compound, space group, method, net magnetic moment [μB/atom], expt.
AgNiRhF6, P42nm, r2SCAN+U, 0.00, -
Cu2 Fe1 O4, Pm, r2SCAN+U, 0.00, -
La2 Ni2 Y3, C2/m, DFT-r2SCAN, 0.14, -
K4CuMg3F12, Im-3m, DFT-r2SCAN, 0.05, -
S8 Ti4 V1, C2/m, DFT-r2SCAN, 0.00, -
BaPd2F8, C2/m, DFT-r2SCAN, 0.00, -
Fe1 In2 Ni9, P4/mmm, DFT-r2SCAN, 0.61, -
Cu1 Pt3 Rh2, P4/mmm, DFT-r2SCAN, 0.00, -
Fr1 K2 O8 P2 Yb1, P-3m1, DFT-r2SCAN, 0.07, -
Fe3 Mn1 Ti2, R-3m, DFT-r2SCAN, 1.14, -
FeSi-type MnSi, -, DFT-r2SCAN, 1.01, "saturation moment per atom = 0.2 μB (B20, spontaneous moment per Mn; helimagnetic in zero field)"
Co2 Fe1 Pt5, Pbam, DFT-r2SCAN, 1.14, -
Fe2 Mn3 O24 P6 V1, P1, r2SCAN+U, 0.56, -
Mg1 Mn2 O8 P2, C2/c, r2SCAN+U, 0.00, -
Al2 Co1 La1 Mg1, P4/mmm, DFT-r2SCAN, 0.00, -
Ce1 H4 La1, P4/mmm, DFT-r2SCAN, 0.00, -
Co2 U1 Zn20, Fd-3m, DFT-r2SCAN, 0.09, -
O5 Ru1 S1, C2/c, DFT-r2SCAN, 0.00, -
Co3V(PO4)4, Pm, r2SCAN+U, 0.08, -
CsPu2Br5, Immm, r2SCAN+rVV10, 1.50, -
O10 P2 Sr1 V2, Fdd2, r2SCAN+U, 0.13, -
Al2 Sc1 Zr1, Amm2, DFT-r2SCAN, 0.00, -
Ca1 La6 Zn2, C2/m, DFT-r2SCAN, 0.05, -
MnCo2InN, P4/mmm, DFT-r2SCAN, 1.06, -
Mg3CrPt12, P4/mmm, DFT-r2SCAN, 0.00, -
Ti2CrNiIr2Ga2, P-4m2, DFT-r2SCAN, 0.14, -
Ge1 Mn2 Rh3, Cmmm, DFT-r2SCAN, 1.57, -
TlInUCl6, P-31c, r2SCAN+U, 0.22, -
RbEuPO4, Pnma, DFT-r2SCAN, 1.00, -
Mo1 O6 Ti1 Zr1, Pc, r2SCAN+U, 0.22, -
EuRh3C, Pm-3m, DFT-r2SCAN, 0.00, -
K1 Li1 Se3 U1, P21/m, r2SCAN+rVV10, 0.33, -